DFT results

Q: What does r²SCAN give for Ca2Rh4CuSb3 in P-4m2, No. 115?
A: The electrons per atom (filled shells, Sb 5p) is 3.6 and the band centre from the Fermi level (filled shells, Sb 5p) is -3.98 eV.